DFT results

Compound & Space group & Case & Functional & Δr(P, nearest ideal Al site) [Å] \\
\hline
RuAl & Pm-3m & P on Al's site near Al on Ru's site & r²SCAN & 0.24 \\